First-principles data

According to DFT-PBEsol, orthorhombic barium difluoride (space group No. 62) (remark: doubtful) has a unit-cell edge length a of 6.643 Å and a lattice parameter c of 7.857 Å.
According to DFT-PBE, PtIrSi4 (space group No. 123) (+1.5% shear strain between [100] and [001]) has an electronic density of states near the Fermi level (within about 0.2 eV) of 0.203 states/eV per atom, a strain energy of 0.453 meV per atom and a stress in shear of 0.763 GPa.
According to DFT-r2SCAN, Ta3CN2 (space group No. 12) (+1% uniaxial strain along [100], other dimensions held) has a mean nearest-neighbour distance of 2.181 Å.
According to DFT-PBEsol, Mo3WHf2N6 (space group No. 156) (+0.8% uniaxial strain along [0001]) has an electronic density of states near the Fermi level (within about 0.4 eV) of 0.389 states/eV per atom, a strain energy of 1.301 meV per atom and a uniaxial stress (tension positive) of 5.063 GPa.